{"formula": "Sc₄RhAl", "sg": "F-43m, No. 216", "xc": "r2SCAN", "colour CIELAB (L*)": 80, "colour CIELAB (a*)": -3, "colour CIELAB (b*)": 5, "colour CIELAB (C*)": 6}
{"formula": "SrMgAg", "sg": "P-62m, No. 189", "xc": "r2SCAN", "colour CIELAB (L*)": 87, "colour CIELAB (a*)": 0.00, "colour CIELAB (b*)": 4, "colour CIELAB (C*)": 4}
{"formula": "Y4BiSe3", "sg": "Cmmm", "xc": "r2SCAN+rVV10", "colour CIELAB (L*)": 58, "colour CIELAB (a*)": 10, "colour CIELAB (b*)": -2, "colour CIELAB (C*)": 10}
{"formula": "ScZrMn₄", "sg": "F-43m, No. 216", "xc": "r2SCAN", "colour CIELAB (L*)": 78, "colour CIELAB (a*)": 3, "colour CIELAB (b*)": 1, "colour CIELAB (C*)": 3}